First-principles data

| crystal | symmetry | system | functional | remark | result |
|---|---|---|---|---|---|
| Pt2Si | I4/mmm | C interstitial defect | LAK + defect scattering theory | not checked against measurements; a host atom left its site as it relaxed; spin-orbit coupling would change it; another form has nearly the same energy | isotropic average of the dilute-limit defect resistivity per at.% 9.71 μΩ cm per at.% |
| wurtzite GaN with Sc on 25% of the cation sites | - | (0001) film at -1% biaxial strain, one quasi-random Ga36Sc12N48 cell, lowest unconstrained path found for polarization reversal in 48 formula units | HSE06 on r2SCAN+rVV10 geometries | not checked against measurements | energy barrier to polarisation reversal, ΔEb 93.6 meV per formula unit |
| CH* ⟶ C* + H* on Mo3Si(110) with Si termination | - | - | r2SCAN+rVV10//rev-vdW-DF2 | the same calculation in rev-vdW-DF2 missed its lab check | energy barrier for the surface reaction from the adsorbed initial state 1.41 eV |
| adsorbate-free TiN(100) paired with non-crystalline SiO2 bearing 4.1 OH per square nanometre | - | initial uptake of HfCl4 after the inhibitor butanal (100 Pa; a full layer wherever it stays), precursor partial pressure 10 Pa | transition-state theory on optB88-vdW//r2SCAN+rVV10 (no better than guessing on published processes) | r2SCAN+rVV10 missed its lab check on sticking probabilities; first steps on ideal surfaces, not a film's selectivity; one patch of a glass that a learned potential made; the limits are for a further step that takes 1 s or no time; the slab has a lower form; this approach missed its lab check on selectivity; uptake on TiN(100) may be too high | lower-bound estimate of the decadic logarithm of the uptake-rate ratio of TiN(100) to SiO2 at 150 °C -3.8; lower-bound estimate of the decadic logarithm of the uptake-rate ratio of TiN(100) to SiO2 at 250 °C -6.4; lower-bound estimate of the decadic logarithm of the uptake-rate ratio of TiN(100) to SiO2 at 350 °C -8.0; log10(r_TiN(100)/r_SiO2) upper bound (150 °C) -0.2; log10(r_TiN(100)/r_SiO2) upper bound (250 °C) -0.9; log10(r_TiN(100)/r_SiO2) upper bound (350 °C) -1.4 |
| fluorinated rutile SnO2(110), with 9.3 F per nm² | - | reaction SnCl2* + 2 F* → Sn vacancy + SnF2Cl2(g) at a top Sn atom (originally bonded to 5 O and 1 F), 1.29 nm² cell | rev-vdW-DF2//r2SCAN+rVV10 | not checked against measurements; a state may be metastable; sensitive to the slab's thickness | ΔE_des of the etch product 2.14 eV |
| bare Si(100), with buckled dimers (p(2×2)) | - | N atom (in C4H13N2Si; bonded to 2 C and Si) of reacted SiH(NMe2)3 (split into C4H13N2Si (on Si) and C2H6N (on Si)), coverage 0.85 per nm² | HSE06 ΔSCF on r2SCAN+rVV10 geometries | not checked against measurements; other products may be lower | chemical shift ΔEb of the N 1s core level relative to N with 2 C and one Si as bonded neighbours in an isolated HSi(NMe2)3 molecule 0.45 eV |
| ZrO2:Mg (3.12 cat%) in the monoclinic P21/c phase with compensating V_O on 1.56% of sites | - | εxx = εyy = 0% referred to the polar phase's (111) plane, this phase's own lowest-energy orientation, one SQS realization, Zr31MgO63 | r2SCAN+rVV10 | the monoclinic phase is strongly distorted | average Bader charge of Mg 1.77 e; average Bader charge of Zr 2.69 e; average Bader charge of O -1.35 e |
| amorphous InGaZnO4 with a low mass density of 5.53 g cm⁻³ | - | O vacancy (charge +1; the missing O was bonded to 3 In and 1 Zn; nearest metals In at 1.9 Å, Zn at 2.2 Å, In at 2.5 Å, In at 2.8 Å and In at 2.9 Å) | LAK on r2SCAN geometries | not checked against measurements; a learned potential made the glass; this form is never the stable one in HSE06 | root-mean-square width of the entire electron spin resonance spectrum arising from indium, gallium and hydrogen hyperfine interactions 244.7 mT; standard deviation σ of the entire In, Ga and H hyperfine pattern in ESR after removing the nucleus with the largest contribution 26.5 mT; effective fraction of the ~170-atom cell over which the spin is delocalised (participation ratio) 0.055 |
| sp²-bonded amorphous BN | - | reaction B-N + H2 → B-H + H-N of one molecule with one B-N bond, precursor complex for attack at the B of one BN3 unit, on a typical 1.44 Å bond whose leaving N is shared by 3 B at 110° and 119° to it | r2SCAN+rVV10 | the glass is a bond-switching model | d(B–N) between the attacked and leaving atoms 1.44 Å; B···H separation of the attacked centre and the guest molecule's attacking atom 4.53 Å; distance d(H–H) between the molecule's attacking atom and the atom being transferred 0.75 Å; distance between the leaving-group nitrogen and the transferring hydrogen 4.82 Å |
| isolated neutral Mn–Se atom pair | - | energies in the center-of-mass system, collision at zero impact parameter, lowest state found | scalar-relativistic LDA | not checked against measurements | closest-approach distance at 1000 eV 0.551 Å; closest-approach distance at 3000 eV 0.3864 Å |
| the gas-phase dissociation POI2⁺ → POI + I⁺ | - | - | ωB97M-V//ωB97X-D3(BJ) | not checked against measurements | fragmentation energy at 0 K 2.56 eV |
| Cu | Fm-3m | substitutional Ni, supercell size: 108 sites | r2SCAN | - | Ni magnetic moment 0.00 μB |